DFT results

crystal, case, functional, remark, result
Sn on In's site with added H near the interface of amorphous Al2O3 on amorphous In3GaZn2O8, 0.0 Å into the amorphous Al2O3 from interface 1, DFT-r2SCAN, one site in one model; not checked against measurements, "reaction energy for defect passivation using H2 molecules as source or sink of atoms, Fermi level at the middle of the amorphous In3GaZn2O8 band gap (exothermic negative) -1.40 eV"
O vacancy decorated with 2 H atoms near the amorphous HfO2/amorphous In2O3 interface, 0.6 Å into the amorphous In2O3 from interface 1, DFT-HSE06, one site in one model; a lower structure may be missing; the passivant doesn't stay bonded at the defect; includes a wider rearrangement of the stack; not checked against measurements, "reaction energy for defect passivation using H2 molecules as source or sink of atoms, Fermi level at the middle of the amorphous In2O3 band gap (exothermic negative) -5.76 eV"
tin on the gallium site with added hydrogen near the interface of a-SiO2 on a-InGaZnO4, 6.3 Å into the amorphous InGaZnO4 from interface 1, HISS, one site in one model; an unsure charge correction; not checked against measurements, "reaction energy for defect passivation using H2 molecules as source or sink of atoms, Fermi level at the middle of the amorphous InGaZnO4 band gap (exothermic negative) -1.87 eV"
hafnium on the gallium site with added hydrogen near the interface of a-Al2O3 on a-InGa3Zn2O8, 2.2 Å into the amorphous InGa3Zn2O8 from interface 1, DFT-HSE06, one site in one model; not checked against measurements, "reaction energy for defect passivation using H2 molecules as source or sink of atoms, Fermi level at the middle of the amorphous InGa3Zn2O8 band gap (exothermic negative) -1.76 eV"
O vacancy with added H near the amorphous HfO2/amorphous InGaZn4O7 interface, 2.7 Å into the amorphous InGaZn4O7 from interface 1, DFT-HSE06, one site in one model; includes a wider rearrangement of the stack; a lower structure may be missing; the passivant doesn't stay bonded at the defect; not checked against measurements, "reaction energy for defect passivation using H2 molecules as source or sink of atoms, Fermi level at the middle of the amorphous InGaZn4O7 band gap (exothermic negative) -1.66 eV"
tungsten on the gallium site with added hydrogen near the interface of a-HfO2 on a-InGaZnO4, 2.8 Å into the amorphous InGaZnO4 from interface 1, HISS, one site in one model; includes a wider rearrangement of the stack; an unsure charge correction; not checked against measurements, "reaction energy for defect passivation using H2 molecules as source or sink of atoms, Fermi level at the middle of the amorphous InGaZnO4 band gap (exothermic negative) -2.94 eV"
complex of added hydrogen and a trivalent silicon center (back-bonded to three C) near the interface in SiO2-covered polar-face 4H-SiC, "0.8 Å into the 4H-SiC from interface 1, the Si face, (0001), of 4H-SiC against SiO2", HISS, one site in one model; a lower structure may be missing; the same calculation in HSE06 missed its lab check, "ΔE_rxn of passivation by atom exchange with molecular H2 (< 0 if exothermic, mid-gap Fermi level in 4H-SiC) -1.29 eV"
SiO2 on (110)-oriented Si, "Si dangling bond (backed by three Si, a centre of the Pb family) with added H near the interface, 0.8 Å into the Si from interface 2", DFT-HSE06, one site in one model; a lower structure may be missing; this method missed its lab check, "defect passivation energy with chemical potentials set by H2 molecules (Fermi energy at Si midgap, negative if exothermic) -1.09 eV"
Si dangling bond (backed by two Si and one O) with added H near the interface of HfO2/SiO2 on Si(001) (model 2), "0.6 Å into the Si from interface 1, the upper (001) face of Si against SiO2", DFT-HSE06, one site in one model; a lower structure may be missing; this method missed its lab check, "defect passivation energy with chemical potentials set by H2 molecules (Fermi energy at Si midgap, negative if exothermic) -1.38 eV"
tin on the indium site with added hydrogen near the interface of a-HfO2 on a-In3GaZn2O8, 3.1 Å into the amorphous In3GaZn2O8 from interface 1, DFT-r2SCAN, one site in one model; not checked against measurements, "reaction energy for defect passivation using H2 molecules as source or sink of atoms, Fermi level at the middle of the amorphous In3GaZn2O8 band gap (exothermic negative) -1.01 eV"
Ga-for-In substitution with H introduced near the bixbyite In2O3(001)/amorphous Al2O3 heterointerface, 3.7 Å into the bixbyite In2O3 from interface 1, HISS, one site in one model; not checked against measurements, "passivation reaction energy with respect to H2 molecules, with the Fermi level at midgap of bixbyite In2O3 (negative = exothermic) -1.69 eV"
O vacancy with added H near the amorphous Al2O3/amorphous InGaZnO4 interface, 6.4 Å into the amorphous InGaZnO4 from interface 1, HISS, one site in one model; the defect moves or rebonds away from this site; a lower structure may be missing; the passivant doesn't stay bonded at the defect; includes a wider rearrangement of the stack; not checked against measurements, "reaction energy for defect passivation using H2 molecules as source or sink of atoms, Fermi level at the middle of the amorphous InGaZnO4 band gap (exothermic negative) -2.34 eV"
N dangling bond (backed by three Ga) with added H near the interface of SiO2 on the polar faces of GaN, "1.1 Å into the GaN from interface 2, the N face, (000-1), of GaN against SiO2", DFT-HSE06, one site in one model; a lower structure may be missing; not checked against measurements, passivation energy ΔE_pass w.r.t. molecular H2 at E_F − E_VBM = E_g/2 in GaN (< 0 if exothermic) -2.42 eV
Ge dangling bond (backed by two Si and one Ge) with added H near the interface of SiO2 on relaxed Si0.75Ge0.25(001), 1.4 Å into the Si0.75Ge0.25 from interface 1, DFT-r2SCAN, one site in one model; a lower structure may be missing; the same calculation in HSE06 missed its lab check, passivation energy ΔE_pass w.r.t. molecular H2 at E_F − E_VBM = E_g/2 in Si0.75Ge0.25 (< 0 if exothermic) -0.74 eV
Sn on Ga's site with added H near the interface of amorphous HfO2 on amorphous InGa3Zn2O8, 2.6 Å into the amorphous InGa3Zn2O8 from interface 1, HISS, one site in one model; includes a wider rearrangement of the stack; not checked against measurements, "reaction energy for defect passivation using H2 molecules as source or sink of atoms, Fermi level at the middle of the amorphous InGa3Zn2O8 band gap (exothermic negative) -2.87 eV"